compound  space group  system  functional  remark  result
Pb7S5SeTe  Imm2  -  HSE06 hybrid DFT  -  calculated widest gap near the Fermi level 0.663 eV; calculated gap between filled and empty levels 0.663 eV
ordered Ga0.5Al0.5P0.75Sb0.25  Pm  Se replacing Sb (Se_Sb), sublattice concentration 1/4  r2SCAN meta-GGA  -  calculated widest gap near the Fermi level 1.052 eV; calculated gap between filled and empty levels 0.000 eV
LiSb3O4Cl2  Amm2  -  r2SCAN meta-GGA  -  calculated widest gap near the Fermi level 2.374 eV; calculated gap between filled and empty levels 2.374 eV
manganese disulfide (MnS2)  -  neutral Mn vacancy (V_Mn) in a sheet, cell size N_atoms = 36  HISS  doubtful  calculated widest gap near the Fermi level 0.331 eV